Simulation summary

Ra₂LaRuO₆ in Fm-3m, No. 225 / r²SCAN shifted to the HSE06 gap / refractive index at long wavelengths: 2.25 / electronic permittivity: 5.07 / refractive index at 589 nm: 2.38 / onset of direct absorption at 1 per μm: 2.94 eV / calculated onset above band gap: 0.59 eV / onset of direct absorption at 10 per μm: 3.04 eV
ZnCoON in P4/nmm, No. 129 / r²SCAN shifted to the HSE06 gap / refractive index at long wavelengths: 2.69 / electronic permittivity: 7.21 / refractive index at 589 nm: 3.08 / birefringence at long wavelengths: 0.207 / birefringence at 589 nm: 0.257 / onset of direct absorption at 1 per μm: 2.47 eV
Li3Mg2TaO6 in C2/m / r²SCAN shifted to the HSE06 gap / refractive index at long wavelengths: 1.84 / electronic permittivity: 3.39 / refractive index at 589 nm: 1.87 / birefringence at long wavelengths: 0.050 / birefringence at 589 nm: 0.053 / Abbe number: 45
PmH2Br in P-3m1 / r²SCAN+rVV10 shifted to the HSE06 gap / refractive index at long wavelengths: 2.25 / electronic permittivity: 5.07 / refractive index at 589 nm: 2.41 / birefringence at long wavelengths: 0.165 / birefringence at 589 nm: 0.277 / onset of direct absorption at 1 per μm: 2.68 eV